First-principles data

Compound, Space group, Case, Functional, Remark, Result
MgZn2-type YRe₂, -, "(101̄0) surface, thickness t = 4.7 Å", r²SCAN, -, density of states within about 0.2 eV of the Fermi level 0.839 states/eV per atom
In4GaTe5, C2/m, "(100) surface, 12.4 Å film", r²SCAN, -, density of states within about 0.2 eV of the Fermi level 0.332 states/eV per atom
Ti, #225, "(111) surface, thickness t = 9.5 Å", vdW-DF-cx, -, density of states within about 0.2 eV of the Fermi level 2.009 states/eV per atom
NbNiAl2, I-4m2, "(100) surface, 3.8 Å film", GGA-PBE, doubtful, density of states within about 0.2 eV of the Fermi level 0.615 states/eV per atom
ordered Hf₀.₅Ti₀.₅N, #123, "(110) surface, thickness t = 6.5 Å", GGA-PBE, -, density of states within about 0.2 eV of the Fermi level 0.418 states/eV per atom
AuAg, #187, -, AM05, doubtful, density of states within about 0.2 eV of the Fermi level 0.297 states/eV per atom
Cu, #225, "(311) surface, thickness t = 10.7 Å", r²SCAN, -, density of states within about 0.2 eV of the Fermi level 0.279 states/eV per atom
CdSnSb₂, #156, "(112̄0) surface, thickness t = 6.9 Å", optB88-vdW, -, density of states within about 0.2 eV of the Fermi level 0.464 states/eV per atom
NaTiWO₄, #156, "2D sheet, number of layers: 1", PBE+D3(BJ), -, density of states within about 0.2 eV of the Fermi level 0.457 states/eV per atom; spin polarisation near the Fermi level 41.13 %; largest spin moment on one atom 0.358 μB
SrAl2Si2, P-3m1, "(11-20) surface, 6.3 Å film", WC, -, density of states within about 0.2 eV of the Fermi level 0.264 states/eV per atom
Cu₂Sb, -, "slab cut parallel to the (100) plane, approximately 8 Å thick", LDA, -, density of states within about 0.2 eV of the Fermi level 0.389 states/eV per atom
SrSnP, -, "slab cut parallel to the (100) plane, ≈9-Å-thick layer, indices in the ordered crystal's lattice basis", r²SCAN+rVV10, -, density of states within about 0.2 eV of the Fermi level 0.307 states/eV per atom
AuCuSnBi, #156, "(112̄0) surface, thickness t = 4.4 Å", GGA-PBEsol, -, density of states within about 0.2 eV of the Fermi level 0.353 states/eV per atom
Ta2Si, I4/mcm, "(101) surface, 7.9 Å film", GGA-PBE, -, density of states within about 0.2 eV of the Fermi level 0.816 states/eV per atom
TiNbMo₂, #44, -, GGA-PBEsol, -, density of states within about 0.2 eV of the Fermi level 0.883 states/eV per atom; mean Fermi velocity 4.158 10⁵ m/s
LiMg2, P-3m1, "(10-10) surface, 5.5 Å film", GGA-PBE, -, density of states within about 0.2 eV of the Fermi level 0.557 states/eV per atom